With r2SCAN on HSE06 geometries, we obtain for yttrium substituting for aluminum neighboring chlorine substituting for oxygen in corundum (Al2O3) (charge +2, spin 1/2, about C1 symmetry, nucleus: O with 3 Al at 1.86 to 1.94 Å and 1 Y at 2.09 Å, 2.2 Å from the atom with the most spin) a nuclear quadrupole coupling constant of ¹⁷O of -2.66 MHz and an atomic spin population (Voronoi partitioning) of 0.188 electrons.

With PBEsol on HSE06 geometries, we obtain for titanium substituting for hafnium neighboring fluorine substituting for oxygen in HfSiO4 [I41/amd] (charge 0, spin 1/2, about Cs symmetry, nucleus: O with 1 Si at 1.62 Å, 1 Ti at 2.01 Å and 1 Hf at 2.21 Å, 2.01 Å from the atom with the most spin) (remark: the sign means little, as η is near 1) a nuclear quadrupole coupling constant of ¹⁷O of -2.21 MHz.